Calculated properties

1. Rb3UF8 (I4/mmm, no. 139): r2SCAN+U absolute difference between majority- and minority-spin VBM energies 2.10 eV, conduction band edge splitting ΔE$_{c}$ between spin channels 0.71 eV
2. RbReH2Cl8 (P-1): r2SCAN+rVV10 absolute difference between majority- and minority-spin VBM energies 1.03 eV, conduction band edge splitting ΔE$_{c}$ between spin channels 0.81 eV